B2GP-PLYP-D3(BJ)//ωB97X-D3(BJ) run on gas-phase EI fragmentation SiClBr₃ + e⁻ → [SiBr₃]⁺ + Cl + 2e⁻ (remark: not checked against measurements) finished: thermochemical onset at 0 K = 11.99 eV
LAK on r2SCAN geometries run on amorphous 3:1:2 indium-gallium-zinc oxide, In atom (neighbours O at 2.13, 2.13, 2.20, 2.24, 2.25 and 2.26 Å; nearest metal Zn at 2.92 Å; 3.12 Å from the defect) at interstitial H (charge 0; as H on metal; nearest metals In at 2.4 Å, Zn at 2.7 Å, Zn at 2.8 Å, Zn at 3.0 Å and In at 3.1 Å) (remark: a learned potential made the glass; the structure isn't a minimum in HSE06; the isotropic part lacks core polarization; this form is never the stable one in HSE06) finished: ¹¹⁵In isotropic hyperfine coupling constant = -28.7 MHz, ¹¹⁵In hyperfine coupling tensor principal component (smallest in magnitude) = -27.9 MHz, second-strongest principal hyperfine coupling to the indium-115 nucleus = -28.4 MHz, ¹¹⁵In HFCC (largest-magnitude principal component) = -29.8 MHz
rev-vdW-DF2 run on the reaction SiOC(CH3)(CHC(CH3)(O))* → acac* + Si* on Ru(10-11), acac: acetylacetonate (remark: not checked against measurements) finished: reaction energy for separately adsorbed reactants and products = -0.49 eV
BEEF-vdW on rev-vdW-DF2 geometries run on pristine Cu(111), ordered monolayer of the carboxylic acid C13H23F3O2 (R-COOH → RCOO* + ½ H2, R = 12,12,12-trifluorododecyl), surface density 3.04 molecules per nm², 1 in each cell (remark: not checked against measurements) finished: per-molecule reaction energy ΔEr (from the uncoated surface and gaseous reactant, ΔEr < 0 favorable) = -1.21 eV, bare-surface work function Φ0 = 4.98 eV